Simulation summary

1. Pd₆CuAl₂ (Fmmm, no. 69), (100) facet, 8.0 Å thick layer: PBEsol average DOS within approximately ±0.2 eV of the Fermi level 0.331 states/eV per atom
2. HgTe (F-43m, no. 216), point defect Sb_{Hg}, 25% Sb-doped: PBEsol (remark: doubtful) RI at 193 nm 1.187
3. Cr4AgZnS8 (I-4m2), neutral Cr-on-S antisite (next to 3 Cr and 1 Zn), 28-atom cell, from the pure elements: HSE06 (remark: doubtful: it includes the strain energy of another functional's geometry) defect formation energy 1.94 eV
4. Ca₂Au₃InGa₄ (P-4m2, no. 115): r2SCAN average volume per atom 20.8 Å³ per atom
5. Cu₂SiSe₃ (Imm2, no. 44): r2SCAN+D3(BJ)-ATM calculated E_gap 0.00 eV
6. ScHfRhZn (F-43m, no. 216), point defect Fe_{Rh}, 1 of 8 replaced: HISS average DOS within approximately ±0.4 eV of the Fermi level 0.362 states/eV per atom
7. pyrochlore Y₂V₂O₇, point defect Pd_{V}, 1 of 8 replaced: mBEEF average DOS within approximately ±0.4 eV of the Fermi level 0.164 states/eV per atom, spin polarization near the Fermi level 99.37 %, total spin magnetic moment of the cell 7 μB, largest single-site spin moment (m_max) 1.058 μB
8. zircon (ZrSiO₄), point defect As_{Si}, 1 of 6 replaced: r2SCAN substitution energy E_sub 7.64 eV
9. Pd₄NiIn₅ (P4/mmm, no. 123), (110) facet, 9.1 Å thick layer: r2SCAN workfunction 4.52 eV
10. PdTl₂F₆ (P-3m1, no. 164): LDA hole effective mass (harmonic mean over directions) 1.330 m₀, G_VRH 17.94 GPa, E_VRH 47.60 GPa, stiffness matrix element C11 77.22 GPa, stiffness matrix element C12 40.03 GPa
11. Ba₂Nb₅O₉ (P4/mmm, no. 123), point defect Sc_{Nb} (5-fold site), 1 of 10 replaced: r2SCAN+SOC average DOS within approximately ±0.4 eV of the Fermi level 0.210 states/eV per atom
12. SrLaPd₂As₂ (P-3m1, no. 164): PBEsol (remark: doubtful) average DOS within approximately ±0.4 eV of the Fermi level 0.351 states/eV per atom
13. CdHg2Zn2S5 (R3m), (11-20) surface, 8.0 Å film: PBEsol+D3(BJ) CBM depth below vacuum 4.27 eV
14. CrRh₂Se₄ (P-1, no. 2): PBEsol average DOS within approximately ±0.4 eV of the Fermi level 0.554 states/eV per atom, largest single-site spin moment (m_max) 2.506 μB
15. La₈Ge₅Bi (I-4, no. 82), neutral point defect V_{La} (10-fold site), supercell size: 28 atoms: rev-vdW-DF2 (remark: doubtful: the average over energy may be far from the value at the Fermi level itself, and can even change the other way) average DOS within approximately ±0.4 eV of the Fermi level 0.653 states/eV per atom
16. Sc₄ZrRh₅ (P4/mmm, no. 123): PET-OMat-S (machine-learned potential) ΔE_f -0.96 eV per atom